First-principles data

Compound, Symmetry, Case, experiment, Functional, Remark, Static dielectric constant
CaMg2P2O8, P-3, -, -, GGA-PBEsol, -, 7.5
Mg3Cd2ZnS6, P-4m2, -, -, GGA-PBEsol, -, 8.0
Mg4SnGeO8, F-43m, -, -, GGA-PBEsol, -, 9.6
Pb2SeBr2, R-3m, -, -, DFT-LDA, doubtful, 30.0
Ge2HfO4, P42/mbc, -, -, r²SCAN, -, 17.5
Y2CN2O2, P-3m1, +2.25% shear strain between [11-20] and [1-100], -, r²SCAN, -, 11.0
CaTaNO2, P4mm, -, -, GGA-PBEsol, -, 32.6
CsI2, C2/m, -, -, r²SCAN, -, 11.2
Cs2CaCl2I2, I4/mmm, -, -, r²SCAN, -, 6.0
Mg2Cd3S5, R-3m, -1% biaxial strain in the (10-10) plane, -, GGA-PBEsol, doubtful, 22.1
Li2AgPSeS3, Cm, -, -, r²SCAN, -, 7.7
MgZnCd2Te4, Cm, "+3% biaxial strain in the (010) plane, other dimensions held", -, GGA-PBEsol, doubtful, 11.7
AuLaO2, R-3m, on the lattice of AgLaO2, -, GGA-PBEsol, -, 13.1
Ba4Y3LuO10, Cm, -3% biaxial strain in the (010) plane, -, r²SCAN, -, 16.1
Mg2ZrO4, C2/m, -, -, GGA-PBEsol, -, 14.7
Cs4BeSb2, R-3m, -, -, GGA-PBEsol, -, 8.6
Ba2GeSe4, Ama2, -2.4% biaxial strain in the (001) plane, -, GGA-PBEsol, -, 11.9
YCuOSe, P4/nmm, at 10 GPa, -, DFT-LDA, -, 15.3
β-Ge3N4, P63/m, at 15 GPa, Ge3N4 (amorphous): static permittivity = 8 (CVD film), GGA-PBEsol, -, 10.8
Ba2NF, R-3m, -, -, r2SCAN+D4, doubtful, 131.9
LaS2, Immm, -, -, GGA-PBEsol, -, 14.6
Mg2Cd2ZnS5, I-4m2, -, -, GGA-PBEsol, -, 8.3
CsRbNaAlH6, F-43m, +0.5% biaxial strain in the (001) plane, -, r²SCAN, -, 8.4
Rb2YScS4, P2/m, -, -, GGA-PBEsol, -, 13.9
CsRbInGaO4, I-4, at 9 GPa, -, r²SCAN, -, 8.5
Be4SO3, Amm2, "+2% biaxial strain in the (001) plane, other dimensions held", -, r2SCAN+D3(BJ), -, 9.5
BaMgAsF, P4/nmm, -, -, GGA-PBEsol, -, 14.9
CuAl2AsSe2, I-4m2, -, -, GGA-PBEsol, doubtful, 11.0
Mg2AlNbO6, R3, -, -, GGA-PBEsol, -, 18.9
Cu2ScAlSe4, I-42m, +0.5% biaxial strain in the (001) plane, -, r²SCAN, -, 10.0
In3GaAl3P7, R3m, -, -, GGA-PBEsol, doubtful, 12.2
Sr6Te2S3Se, C2, -, -, GGA-PBEsol, -, 13.1